First-principles data

Q: What does r2SCAN+rVV10 give for TaSe2 (R-3m)?
A: The crystallographic density D$_{x}$ is 8.45 g/cm^3, the energy relative to the most stable decomposition products is 17 meV per atom, the cohesive energy per atom is 5.50 eV atom⁻¹ and the D(E$_{F}$) is 0.37 per eV per atom.
As measured, TaSe2 (α) has a density of 8.6 g/cm³.

Task: estimate the DFT-HSE06 result for Ag18TcOI4F16 (P2/m).
Answer: computed smallest direct band-gap energy E$_{g}$,dir 1.34 eV

Q: What does DFT-r2SCAN give for the (01$\bar{1}$2) facet of O$_{12}$Sb$_{2}$Sr$_{7}$ (R32, No. 155) (remark: on (01−12), C next to Sr, H to O and Sr)?
A: The CH$_{4}$ dissociation barrier starting from the gas-phase molecule at the r2SCAN level is 0.29 eV, the r2SCAN CH$_{4}$* dissociation barrier is 0.56 eV and the DFT-r2SCAN transition-state energy for bond cleavage in CH$_{4}$ is 0.29 eV.

Q: What does DFT-r2SCAN give for H$_{6}$RuZn$_{2}$ (Fm$\bar{3}$m, No. 225)?
A: The formation energy is 0.04 eV atom⁻¹.

Q: What does DFT-HSE06 give for CsTaF$_{6}$ (caesium hexafluorotantalate) (R$\bar{3}$, No. 148)?
A: The computed smallest direct band-gap energy E$_{g}$,dir is 8.72 eV and the computed E$_{gap}$ with SO coupling is 8.53 eV.

Q: What does r2SCAN+rVV10 give for Nb$_{2}$O$_{11}$W$_{2}$ (C2/m, No. 12)?
A: The computed band gap E$_{g}$ is 2.24 eV.

Q: What does DFT-r2SCAN give for the (210) facet of Ba$_{2}$MnO$_{3}$ (Pnma, No. 62)?
A: The r²SCAN adsorption energy E$_{ads}$ of molecularly adsorbed H$_{2}$ is -0.12 eV.

Task: estimate the DFT-r2SCAN result for CuSeO$_{4}$ (cupric selenate) (P$\bar{1}$, No. 2).
Answer: computed band gap E$_{g}$ 1.82 eV

Task: estimate the r2SCAN+U+rVV10 result for Mn$_{3}$O$_{12}$Se$_{4}$ (P$\bar{1}$, No. 2).
Answer: shear modulus μ 16 GPa and Young's modulus of elasticity 41 GPa

Task: estimate the DFT-HSE06 result for Ga$_{4}$SSe$_{3}$ (P6$_{3}$mc, No. 186).
Answer: computed band gap E$_{g}$ 1.98 eV

Q: What does DFT-r2SCAN give for I-copper tungsten sulfide?
A: The shear modulus μ is 16 GPa and the Young's modulus of elasticity is 39 GPa.

Task: estimate the DFT-r2SCAN result for the (110) facet of orthorhombic ruthenium diboride.
Answer: surface energy 2.19 J/m^2

Task: estimate the DFT-r2SCAN result for Pt$_{9}$Rh$_{24}$Ta$_{7}$ (P$\bar{6}$m2, No. 187) (spin-restricted).
Answer: atomic volume 14.6 Å³/atom

Q: What does DFT-r2SCAN give for rutile tin(IV) oxide (P4$_{2}$/mnm, No. 136)?
A: The total magnetic moment per atom is 0.00 μB/atom.

Task: estimate the r2SCAN+rVV10 result for Cr$_{2}$O$_{8}$Ti (C2/m, No. 12).
Answer: atomic volume 13.1 Å³/atom

Q: What does DFT-r2SCAN give for the (010) facet of Hf$_{3}$Mo$_{2}$Si$_{4}$ (P2$_{1}$2$_{1}$2$_{1}$, No. 19)?
A: The workfunction is 4.61 eV.

Task: estimate the DFT-r2SCAN result for YNbC2 (Pnma).
Answer: total magnetic moment per atom 0.00 μB/atom

Task: estimate the DFT-r2SCAN result for Al$_{3}$Cd$_{2}$Cu$_{3}$Se$_{2}$Te$_{8}$Zn$_{2}$ (P1, No. 1).
Answer: atomic volume 27.8 Å³/atom

Task: estimate the DFT-HSE06 result for Ba12Sr4Ca7Mo8O45(BO3) (Cm).
Answer: formation energy -2.68 eV atom⁻¹

Q: What does DFT-r2SCAN give for the (110) facet of MoO$_{33}$Ta$_{12}$ (C2, No. 5)?
A: The surface energy is 1.06 J/m^2.

Q: What does QSGW with the vertex give for Hf$_{2}$InO$_{12}$Rb$_{4}$SbZr (P3m1, No. 156)?
A: The bandgap E$_{g}$ (QSGW + vertex) is 6.47 eV and the E$_{g}$^dir (QSGW + vertex) is 6.47 eV.

Task: estimate the DFT-r2SCAN result for the (10$\bar{1}$2) facet of AlCNW (P6$_{3}$mc, No. 186) (remark: may be polar).
Answer: surface energy 2.98 J/m^2

Q: What does DFT-HSE06 give for BeCu$_{4}$S$_{7}$Si$_{2}$ (Cc, No. 9)?
A: The formation energy is -0.66 eV atom⁻¹.

Q: What does DFT-r2SCAN give for the (112) facet of CaIn$_{2}$Pt (Cmcm, No. 63)?
A: The surface energy is 0.90 J/m^2.